{"compound": "I-42d SiO2(001), distorted by relaxation, on Fm-3m ZrN(100)", "method": "r2SCAN+rVV10", "remark": "this method missed its lab check", "bulk static εzz of the film material (z along the film normal)": 4.02, "bulk ε∞ of the film material along the surface normal": 2.21}
{"compound": "Mg in Au at 900 K", "method": "DFT (r2SCAN)", "free energy of grain boundary segregation [eV]": -0.176, "lowest site segregation energy ΔE_seg [eV]": -0.086, "solute misfit volume [Å3]": -0.884}
{"compound": "Ga₀.₁₈₇₅Al₀.₈₁₂₅P–Al₀.₈₁₂₅Ga₀.₁₈₇₅As₀.₃₇₅P₀.₆₂₅ heterointerface on a (110) GaP substrate", "method": "HSE06 + SOC", "conduction band offset Ec(second layer) − Ec(first layer) [eV]": -0.020, "valence band offset Ev(first layer) − Ev(second layer) [eV]": -0.351, "calculated Eg(first layer) [eV]": 2.195, "calculated Eg(second layer) [eV]": 1.824}
{"compound": "TiAl(101)/molybdenum disilicide-structured WSi₂(110)", "method": "r2SCAN+rVV10", "remark": "this method failed its lab check", "work of separation (WoS) [J/m^2]": 3.77, "effective work of adhesion min(W_sep, 2γ_metal) [J/m^2]": 3.77}
{"compound": "Zn₀.₈Tm₀.₂O₀.₉₄N₀.₁/GaN insulator-semiconductor interface", "method": "DFT (r2SCAN)", "remark": "a learned potential made the glass", "insulator density [g/cc]": 6.361, "electronic contribution to the insulator's dielectric constant": 4.324}
{"compound": "Si₀.₈Al₀.₂N₁.₂₇/GaN insulator-semiconductor interface", "method": "dielectric-dependent PBE0", "remark": "a learned potential made the glass", "calculated gate dielectric bandgap [eV]": 4.904}
{"compound": "(212)-oriented NiSi contact on (001)-oriented silicon, with nitrogen substituted for silicon at the interface", "system": "1.69×10¹⁴ per cm²", "method": "DFT (r2SCAN)", "remark": "another sort of site lies lower; an idealized interface; this method failed its lab check", "Schottky barrier height for electrons [eV]": 0.56, "SBH for holes [eV]": 0.22}
{"compound": "rhombohedral MgPdF₆(011̄2)/orthorhombic PtF₄(010) interface", "method": "r2SCAN+rVV10 with HSE06 band edges", "valence band offset Ev(film) − Ev(substrate) [eV]": -1.84, "conduction band offset Ec(film) − Ec(substrate) [eV]": -0.91}
{"compound": "P63/mmc Pt2B(0001) on Fm-3m SrTe(100)", "method": "r2SCAN+rVV10 with HSE06 band edges", "remark": "this method failed a lab check: a barrier's change between two metals on one substrate", "electron Schottky barrier [eV]": 0.64, "hole Schottky barrier [eV]": 1.56}
{"compound": "amorphous SiO2/largely crystalline HfO2 with an oxide layer of 75% Tl and 25% Lu", "method": "DFT (r2SCAN)", "remark": "a learned potential made the glass", "threshold voltage shift [V]": -0.872, "increase in total thickness (Δd) [Å]": 2.619, "ΔE per cation vs. crystalline oxide [eV]": -0.392}
{"compound": "orthorhombic Co₂Si(001)/trigonal Ta₂C(011̄1) junction", "method": "r2SCAN+rVV10", "work of interfacial separation [J/m^2]": 4.02, "d_min (film–substrate) [Å]": 1.89, "ΔΦ (film relative to the substrate) [eV]": 0.19}
{"compound": "tetragonal AlInAs₂(112) [zincblende (110)]/chalcopyrite CuAlTe₂(110) interface, fit 2", "method": "r2SCAN+rVV10", "remark": "not checked against measurements", "valence band offset Ev(film) − Ev(substrate) [eV]": -0.48, "conduction band offset Ec(film) − Ec(substrate) [eV]": -0.91}
{"compound": "Dy on AlGaN₂(0001̄)", "method": "r2SCAN with HSE06 band edges", "remark": "this method failed its lab check; 4f levels left out", "electron Schottky barrier [eV]": 0.97, "hole Schottky barrier [eV]": 3.21}
{"compound": "Im-3m Mo(111) on Pmn21 Cu2HgSiSe4(010)", "method": "r2SCAN+rVV10 with HSE06 band edges", "remark": "this method failed a lab check: a barrier's change between two metals on one substrate", "electron Schottky barrier [eV]": 0.35, "hole Schottky barrier [eV]": 0.69}
{"compound": "F-43m GaN(110) on R-3m Bi4Te3(10-14)", "method": "r2SCAN+rVV10", "work of interfacial separation [J/m^2]": 1.37, "d_min (film–substrate) [Å]": 2.29, "interfacial dipole shift [eV]": 0.87}
{"compound": "hexagonal MoSe₂(0001)/cubic BeSe(110) interface", "method": "r2SCAN+rVV10 with HSE06 band edges", "valence band offset Ev(film) − Ev(substrate) [eV]": 1.10, "conduction band offset Ec(film) − Ec(substrate) [eV]": -0.84}
{"compound": "bilayer with SnSe₂ on top of CdI₂", "method": "HSE06 with r2SCAN's spin-orbit shift", "calculated Eg(bottom layer) [eV]": 3.116, "calculated Eg(top layer) [eV]": 1.452}
{"compound": "Pd(001)/BN(0001) (layered boron nitride type)", "method": "r2SCAN+rVV10", "remark": "this method failed its lab check", "work of separation (WoS) [J/m^2]": 0.66, "effective work of adhesion min(W_sep, 2γ_metal) [J/m^2]": 0.66, "wetting angle θ [°]": 133}
{"compound": "Pt₂Ge on AlGaN₂(101̄0)", "method": "DFT (r2SCAN)", "energy per unit interface area [J/m^2]": 1.29}
{"compound": "ScGe on ZnO(0001)", "method": "r2SCAN with HSE06 band edges", "remark": "this method failed its lab check", "electron Schottky barrier [eV]": -0.27, "hole Schottky barrier [eV]": 2.77}
{"compound": "cubic HfO₂(110)/monoclinic Nb₂O₅(100) junction", "method": "r2SCAN+rVV10", "work of interfacial separation [J/m^2]": 2.32, "d_min (film–substrate) [Å]": 1.93, "interfacial dipole shift [eV]": -2.61}
{"compound": "trigonal Si₃N₄(101̄0)/bcc Ta(110) junction", "method": "r2SCAN+rVV10", "remark": "an idealized interface; this method failed its lab check", "inverse areal capacitance of the interface with ions free to relax [m²/F]": -0.2, "relaxed-ion interfacial contribution to the equivalent oxide thickness [Å]": -0.1}
{"compound": "Pt2Si on Si(110), with segregated Sr", "method": "DFT (r2SCAN)", "energy per unit interface area [J/m^2]": 0.13}
{"compound": "trigonal HfS₂(0001)/trigonal Pr₂O₂Se(0001) junction", "method": "r2SCAN+rVV10", "work of interfacial separation [J/m^2]": 0.38, "d_min (film–substrate) [Å]": 3.02, "interfacial dipole shift [eV]": 0.73}
{"compound": "YCu₅ on SiGe(110)", "method": "DFT (r2SCAN)", "energy per unit interface area [J/m^2]": 0.23}
{"compound": "Fm-3m Ag(100) on P213 OsSi(100)", "method": "r2SCAN+rVV10 with HSE06 band edges", "remark": "this method failed a lab check: a barrier's change between two metals on one substrate", "electron Schottky barrier [eV]": 0.71, "hole Schottky barrier [eV]": 0.08}
{"compound": "V(110)/ML WSSe (S side down) contact", "method": "r2SCAN+rVV10", "unrelaxed work of separation W_sep [J/m^2]": 1.930, "interface distance d [Å]": 2.076, "contact work function [eV]": 4.969, "vacuum level with the sheet relative to that without it [eV]": -0.979}
{"compound": "amorphous Al0.7Sc0.3O1.5 on 4H-SiC", "method": "r2SCAN with hybrid band edges", "remark": "a learned potential made the glass", "valence band discontinuity (hole barrier) [eV]": 2.485}
{"compound": "P63/mmc AlTi4N3(0001) on P42/mmc PtS(110)", "method": "r2SCAN+rVV10", "d_min (film–substrate) [Å]": 2.44, "interfacial dipole shift [eV]": -0.26}
{"compound": "fcc Ag(110)/perovskite LaRhO₃(001) junction", "method": "r2SCAN+rVV10", "remark": "this method failed a lab check: work of separation", "work of interfacial separation [J/m^2]": 1.38}
{"compound": "crystalline VAlN₂/Al₂O₃, with 2 interfacial O atoms per nm²", "method": "DFT (r2SCAN)", "remark": "a learned potential made the glass; this method failed its lab check", "gate electrode EWF [eV]": 4.706}
{"compound": "orthorhombic Ag₃Sn(001)/trigonal Sm₂O₂Se(011̄1) junction", "method": "r2SCAN+rVV10", "remark": "this method failed a lab check: work of separation", "work of interfacial separation [J/m^2]": 0.68}